DFT results

At the B3LYP-D4/C-PCM level, the second transition state in the aqueous oxidation of the Si-Ge bond of Si(GeH3)2(OH)-GeH3 (a cluster model of SiGe) by H2O2 with HCl (3 further explicit waters, etchant at 1 mol/L, its parts already together, multistep oxidation; at this point: Si-O forms, Ge-O forms, Si-Ge breaks and O-O breaks) (remark: a structure keeps a stray imaginary mode) shows a silicon–germanium separation along the bond to the leaving group of 2.490 Å, an imaginary frequency magnitude of 482 cm⁻¹, a length of the partially formed Si-O bond of 2.893 Å and an angle θ between the incipient bond and the bond to the leaving group (LG) of 101 degrees.